| Crystal | Symmetry | System | Theory | Remark | Result |
|---|---|---|---|---|---|
| ZrScRh10 | C2/m | -0.75% uniaxial strain along [100] | r2SCAN meta-GGA | - | lowest optical phonon at the zone centre (negative if imaginary) 90.12 cm⁻¹ |
| orthorhombic SiSSe | Ima2 | - | rVV10 | doubtful: it relaxed to a cell whose proportions differ from the given one's by over 8% | lowest optical phonon at the zone centre (negative if imaginary) 66.03 cm⁻¹ |
| cubic ZrNbV4 | F-43m | uniaxial strain ε = -0.5% along [111] | PET-OMAD-S (machine-learned potential) | - | lowest optical phonon at the zone centre (negative if imaginary) 133.7 cm⁻¹ |
| tetragonal RbLiTeO4 | I-4 | - | PET-OMat-S+D3(BJ) (machine-learned potential) | - | lowest optical phonon at the zone centre (negative if imaginary) 88.21 cm⁻¹ |
| rhombohedral K4AgCl5 | R-3m | - | HSE06 hybrid DFT | - | lowest optical phonon at the zone centre (negative if imaginary) 32.91 cm⁻¹ |
| orthorhombic SrPdH4 | Immm | sheared by +1.5% between the [001] and [100] axes | DFT (PBEsol) | - | lowest optical phonon at the zone centre (negative if imaginary) 109.3 cm⁻¹; mean electronic relative permittivity 5.864; long-wavelength refractive index (mean over directions) 2.422 |
| monoclinic CH4 | C2/c | at p = 4 GPa | r2SCAN+D3(BJ) | - | lowest optical phonon at the zone centre (negative if imaginary) 123.7 cm⁻¹ |
| hexagonal NbIrGe | P-6m2 | - | vdW-DF-cx | - | lowest optical phonon at the zone centre (negative if imaginary) 103.6 cm⁻¹ |
| orthorhombic Y4Se3SCl4 | Fmm2 | - | r2SCAN+D3(BJ) | - | lowest optical phonon at the zone centre (negative if imaginary) 62.72 cm⁻¹ |
| Ta2Ti3CN4 | P-6m2 | - | PET-OMat-S (machine-learned potential) | - | lowest optical phonon at the zone centre (negative if imaginary) 87.86 cm⁻¹ |
| Na2ScInBr6 | R3 | - | DFT (PBEsol) | - | lowest optical phonon at the zone centre (negative if imaginary) 38.87 cm⁻¹; mean electronic relative permittivity 4.117; long-wavelength refractive index (mean over directions) 2.029 |
| TaPt | Pmma | +2% uniaxial strain along [001] | r2SCAN meta-GGA | - | lowest optical phonon at the zone centre (negative if imaginary) 54.43 cm⁻¹ |
| tetragonal AgCaAsS4 | I-4 | - | MACE-MPA-0 (machine-learned potential) | - | lowest optical phonon at the zone centre (negative if imaginary) 48.76 cm⁻¹ |
| zinc blende BeS | - | uniaxial strain ε = -2% along [110] | r2SCAN meta-GGA | - | lowest optical phonon at the zone centre (negative if imaginary) 557.3 cm⁻¹; mean lattice thermal conductivity at 300 K 155.5 W/(m K); mean lattice thermal conductivity at 300 K with a single isotope of each element 169.5 W/(m K) |
| orthorhombic Cd3STe2 | Imm2 | -3% biaxial strain in (001), no Poisson relaxation | Stillinger-Weber (force field) | - | lowest optical phonon at the zone centre (negative if imaginary) 68.10 cm⁻¹ |
| cubic Ni3Si | Fm-3m | - | r2SCAN meta-GGA | - | lowest optical phonon at the zone centre (negative if imaginary) 200.7 cm⁻¹ |